1. Ga at the Al Σ3 (112)[11̄0] symmetric tilt GB (fcc), Al substitutional site, 0.5 Å off the boundary plane, 1 solute/0.78 nm²: r²SCAN (remark: this method missed its lab check) E_seg relative to a substitutional site in bulk Al (negative if bound) -0.18 eV
2. Ga at the Al(111)/TiN(111) coincidence interface with Ti-terminated TiN, substituting at the Al site of greatest compression, areal density one solute per 0.90 nm², 13:12 cell matching, rotation angle 16.1°, TiN in-plane strains of -1.7% and -1.7%: r²SCAN (remark: not checked against measurements; an idealized interface, with no sites tried inside the TiN) E_seg relative to a substitutional site in bulk Al (negative if bound) -0.07 eV